Simulation summary

DFT-r2SCAN run on PaMnCSb (space group P4/nmm) finished: atomic volume = 20.1 Å3/atom
DFT-r2SCAN run on CaMnSiS4 (space group Cmcm) finished: atomic volume = 22.7 Å3/atom
optB86b-vdW run on TiIn2 (space group P6/mmm) finished: atomic volume = 20.7 Å3/atom
DFT-HSE06 run on LiCdTiNbO6 (space group Pc) finished: atomic volume = 11.0 Å3/atom